DFT results

We ran r2SCAN on the Σ9 (11 11 -1)/(-1-11)[1-10] asymmetric tilt grain boundary in fcc Al and found that its minimum Al–Al separation is 2.56 Å.